Simulation summary

According to MACE-MPA-0 (machine-learned potential), SnSi4Ge5 in R3m has a mean atomic volume of 23.1 Å^3/atom.

According to SevenNet-l3i5 (machine-learned potential), Pt2Cu3Al5 in P4/mmm, no. 123 has a mean atomic volume of 13.8 Å^3/atom.

At the LDA level, ordered Hf0.375Zr0.625N in P3m1, no. 156 shows a mean atomic volume of 11.4 Å^3/atom.

At the rev-vdW-DF2 level, Nb2SSe2Te in P3m1, no. 156 shows a mean atomic volume of 23.1 Å^3/atom.

According to r²SCAN, NiCuAl in P3m1 has a mean atomic volume of 12.0 Å^3/atom.

At the PET-OMAD-S (machine-learned potential) level, ZrSi5N8 in I-4 (-0.75% biaxial strain in the (001) plane) shows a mean atomic volume of 10.5 Å^3/atom.

At the r²SCAN level, ordered Hf0.5Zr0.5N in P4/mmm, no. 123 shows a mean atomic volume of 11.8 Å^3/atom.

At the PBEsol level, Ta2TiN3 in P-6 shows a mean atomic volume of 10.9 Å^3/atom.

According to PBEsol, TaVP2 in P4/mmm (remark: not the ground state) has a mean atomic volume of 14.9 Å^3/atom.

At the LDA level, ScGaAlInO6 in R3, no. 146 shows a mean atomic volume of 10.3 Å^3/atom.

At the SevenNet-0 (machine-learned potential) level, TaMnZnAl9 in P-6m2, no. 187 shows a mean atomic volume of 16.3 Å^3/atom.

According to GFN1-xTB (tight binding), Ge3Si in P-6m2 (+3% uniaxial strain along [0001]) has a mean atomic volume of 24.1 Å^3/atom.